Computed values

Formula  Symmetry  Theory  Elastic shear modulus [GPa]  E [GPa]  experimental value
HgCd2ZnO4  Pc  DFT (r2SCAN)  16  47  -
MgVO2  R-3m  DFT (r2SCAN)  121  296  -
La2O2Zn  I4/mmm, #139  DFT (r2SCAN)  22  58  -
Be2Ge2AsP3  Pc  DFT (r2SCAN)  68  161  -
Ga3IrNi  P3m1, #156  DFT (r2SCAN)  63  168  -
Hf2NbSi2  P4/mbm, #127  DFT (r2SCAN)  118  286  -
As4Cu3FeRa2  P42/mcm, #132  DFT (r2SCAN)  31  79  -
Lu2O2Te  Amm2  DFT-PBEsol  28  75  -
CsTe4  P21/c, #14  r²SCAN+rVV10  8  20  -
BNiPt2  Pnma, #62  DFT (r2SCAN)  70  191  -
Ga3Ni2  Cm, #8  DFT (r2SCAN)  66  170  -
Pb3Rh8Sc6  P-3m1, #164  DFT (r2SCAN)  54  141  -
Ba2RuH6  Fm-3m  r²SCAN+rVV10  23  59  -
N5Si4  R-3, #148  DFT (r2SCAN)  112  284  -
Ac3Al2FeO9  P-3m1, #164  r²SCAN+U  123  304  -
CuLiSe4Y2  Pmc21, #26  DFT (r2SCAN)  26  69  -
BeZnAsI  Cc  r²SCAN+rVV10  25  64  -
O13Sn3Ta2Zn2  P-1, #2  DFT (r2SCAN)  75  198  -
CsS32Sc13Ti6  P2/m, #10  r²SCAN+rVV10  15  37  -
PdSe3Si  C2/m, #12  r²SCAN+rVV10  13  32  -
Cr3NZn  P-4m2, #115  DFT (r2SCAN)  81  201  -
magnesium aluminate  P21/m, #11  DFT (r2SCAN)  112  276  MgAl2O4 (spinel, Fd-3m): shear modulus = 108 GPa (single crystal, 298 K, Hill average from single-crystal elastic constants), Young's modulus = 275 GPa (polycrystal, 293 K)
B4C4Li2Mg  P2/c, #13  r²SCAN+rVV10  123  295  -
Ir2S3Si3  R-3, #148  DFT (r2SCAN)  94  232  -